An O atom (bonded to 1 In, 1 Ga and 1 Zn; 3.04 Å from the defect) at an O vacancy (charge +2; the missing O was bonded to 2 In and 1 Ga; nearest metals In at 2.3 Å, Ga at 2.6 Å, In at 2.8 Å, Zn at 3.0 Å and In at 3.8 Å) in a-InGaZnO (In:Ga:Zn = 4:1:1) was studied in HSE06 on r²SCAN geometries (remark: such values missed their lab check; a learned potential made the glass), where its ¹⁷O quadrupolar coupling constant C_Q equals 5.46 MHz. Within r2SCAN, an O atom (bonded to 3 In at 2.07 to 2.15 Å) in a-InGaZnO (In:Ga:Zn = 3:1:1) (pristine, quenched model 6) (remark: such values missed their lab check; a learned potential made the glass) is found to have a ¹⁷O quadrupolar coupling constant C_Q of 5.43 MHz and an electric-field-gradient (EFG) asymmetry η of 0.50. Within LAK on r²SCAN geometries, an O atom (bonded to 4 In; 3.71 Å from the defect) at an O vacancy (charge 0; the missing O was bonded to 3 In and 1 Ga; nearest metals In at 1.5 Å, In at 2.4 Å, Ga at 2.5 Å, In at 2.6 Å and In at 2.8 Å) in amorphous In-Ga oxide (In:Ga = 3:1) (remark: such values missed their lab check; a learned potential made the glass; it may ionize in a larger cell; includes a lasting rearrangement of the glass; the sign means little, as η is near 1) is found to have a ¹⁷O quadrupolar coupling constant C_Q of 1.89 MHz. An O atom (bonded to 1 In and 2 Ga; 2.65 Å from the defect) at an O vacancy holding one H (charge +1; as H on metal; the missing O was bonded to 1 In and 2 Ga; nearest metals Ga at 1.9 Å, Ga at 1.9 Å, In at 2.4 Å, In at 3.4 Å and Ga at 3.5 Å) in amorphous In-Ga mixed oxide with a molar In-to-Ga ratio of 1:1 was studied in LAK on r²SCAN geometries (remark: such values missed their lab check; a learned potential made the glass), where its ¹⁷O quadrupolar coupling constant C_Q equals 5.23 MHz. An O atom (bonded to 3 In and 1 Zn; 3.21 Å from the defect) at an O vacancy (charge +2; the missing O was bonded to 1 In and 3 Zn; nearest metals Zn at 2.2 Å, In at 2.3 Å, Zn at 2.3 Å, Zn at 2.9 Å and Zn at 3.7 Å) in a-InGaZnO (In:Ga:Zn = 5:1:6) was studied in HSE06 on r²SCAN geometries (remark: such values missed their lab check; a learned potential made the glass; includes a lasting rearrangement of the glass), where its ¹⁷O quadrupolar coupling constant C_Q equals -1.58 MHz. Within HSE06 on r²SCAN geometries, an O atom (bonded to 3 Ga; 3.97 Å from the defect) (the lower in coupling of 2 such) at an O vacancy holding one H (charge -1; as H on metal; the missing O was bonded to 3 Ga; nearest metals Ga at 1.7 Å, Ga at 1.9 Å, Ga at 2.1 Å, Ga at 3.1 Å and Ga at 3.3 Å) in a-Ga2O3 (remark: such values missed their lab check; a learned potential made the glass; metals trap two of the electrons; includes a lasting rearrangement of the glass) is found to have a ¹⁷O quadrupolar coupling constant C_Q of 5.38 MHz. An O atom (bonded to 2 In and 1 Ga; 2.94 Å from the defect) at an O vacancy holding two H (charge +2; as one H on metal and a hydroxyl; the missing O was bonded to 2 In and 2 Ga; nearest metals Ga at 1.9 Å, Ga at 2.4 Å, In at 2.5 Å, In at 3.0 Å and In at 3.4 Å) in amorphous In-Ga-Zn oxide (In:Ga:Zn = 2:3:1) was studied in r2SCAN (remark: such values missed their lab check; a learned potential made the glass), where its ¹⁷O quadrupolar coupling constant C_Q equals 4.98 MHz and its electric-field-gradient (EFG) asymmetry η equals 0.07. Within HSE06 on r²SCAN geometries, an O atom (bonded to 3 In and 1 Zn; 3.64 Å from the defect) at an O vacancy with one H 2.3 Å away (charge -1; as H on metal; the missing O was bonded to 1 In and 3 Zn; the metals nearest to the vacant site are In at 1.9 Å, Zn at 2.0 Å, Zn at 2.2 Å, Zn at 2.2 Å and In at 3.0 Å) in amorphous In-Zn oxide (In:Zn = 1:1) (remark: such values missed their lab check; a learned potential made the glass; it may ionize in a larger cell; metals trap two of the electrons, and in HSE06 such forms are almost never as stable as charge +1) is found to have a ¹⁷O quadrupolar coupling constant C_Q of 2.54 MHz. An O atom (bonded to 1 In, 1 Ga and 1 Zn at 1.93 to 2.10 Å) in a-InGaZnO (In:Ga:Zn = 2:1:2) (pristine, quenched model 7) was studied in r2SCAN (remark: such values missed their lab check; a learned potential made the glass), where its ¹⁷O quadrupolar coupling constant C_Q equals 3.11 MHz and its electric-field-gradient (EFG) asymmetry η equals 0.29. An O atom (bonded to 1 In and 3 Zn; 3.27 Å from the defect) at interstitial H (charge +1; as a hydroxyl; nearest metals Zn at 2.4 Å, Zn at 2.6 Å, Zn at 2.8 Å, Ga at 2.9 Å and In at 3.0 Å) in a-InGaZnO (In:Ga:Zn = 1:1:2) was studied in r2SCAN (remark: such values missed their lab check; a learned potential made the glass; includes a lasting rearrangement of the glass), where its ¹⁷O quadrupolar coupling constant C_Q equals -1.17 MHz and its electric-field-gradient (EFG) asymmetry η equals 0.25. Within r2SCAN, an O atom (bonded to 1 Ga and 2 Zn; 3.15 Å from the defect) at an O vacancy with one H 4.2 Å away (charge -1; as H on metal; the missing O was bonded to 1 In and 3 Zn; the metals nearest to the vacant site are Ga at 1.5 Å, In at 1.8 Å, Zn at 2.5 Å, Zn at 2.6 Å and Zn at 3.3 Å) in amorphous In-Ga-Zn oxide (In:Ga:Zn = 1:1:4) (remark: such values missed their lab check; a learned potential made the glass; metals trap two of the electrons, and in HSE06 such forms are almost never as stable as charge +1) is found to have a ¹⁷O quadrupolar coupling constant C_Q of 4.90 MHz and an electric-field-gradient (EFG) asymmetry η of 0.73. An O atom (bonded to 3 In and 1 Ga at 1.94 to 2.34 Å) in amorphous In-Ga mixed oxide with a molar In-to-Ga ratio of 2:1 (pristine, quenched model 6) was studied in HSE06 on r²SCAN geometries (remark: such values missed their lab check; a learned potential made the glass), where its ¹⁷O quadrupolar coupling constant C_Q equals -2.70 MHz. Within r2SCAN, an O atom (bonded to 2 In and 2 Ga at 1.88 to 2.31 Å) in amorphous In-Ga mixed oxide with a molar In-to-Ga ratio of 1:2 (pristine, quenched model 3) (remark: such values missed their lab check; a learned potential made the glass) is found to have a ¹⁷O quadrupolar coupling constant C_Q of 2.89 MHz and an electric-field-gradient (EFG) asymmetry η of 0.47. Within r2SCAN, an O atom (bonded to 1 In, 1 Ga and 1 Zn; 3.21 Å from the defect) at an O vacancy holding two H (charge +2; as one H on metal and a hydroxyl; the missing O was bonded to 1 In, 1 Ga and 2 Zn; nearest metals Zn at 1.9 Å, Zn at 2.0 Å, Ga at 2.2 Å, In at 2.4 Å and Ga at 3.5 Å) in a-InGaZnO (In:Ga:Zn = 1:4:1) (remark: such values missed their lab check; a learned potential made the glass; the structure isn't a minimum in HSE06) is found to have a ¹⁷O quadrupolar coupling constant C_Q of 4.47 MHz and an electric-field-gradient (EFG) asymmetry η of 0.27. Within HSE06 on r²SCAN geometries, an O atom (bonded to 1 In and 2 Ga; to 2 In and 2 Ga without the defect; 3.12 Å from the defect) at an O vacancy (charge +2; the missing O was bonded to 1 In, 1 Ga and 1 Zn; nearest metals Zn at 2.4 Å, Ga at 2.8 Å, In at 2.9 Å, Ga at 3.1 Å and Ga at 3.2 Å) in amorphous In-Ga-Zn oxide (In:Ga:Zn = 1:2:1) (remark: such values missed their lab check; a learned potential made the glass; the sign means little, as η is near 1) is found to have a ¹⁷O quadrupolar coupling constant C_Q of -2.96 MHz. Within HSE06 on r²SCAN geometries, an O atom (bonded to 3 Ga; 2.02 Å from the defect) at an O vacancy (charge 0; the missing O was bonded to 3 Ga; nearest metals Ga at 1.5 Å, Ga at 1.6 Å, Ga at 2.1 Å, Ga at 3.3 Å and Ga at 3.4 Å) in amorphous In-Ga mixed oxide with a molar In-to-Ga ratio of 1:5 (remark: such values missed their lab check; a learned potential made the glass) is found to have a ¹⁷O quadrupolar coupling constant C_Q of -6.65 MHz.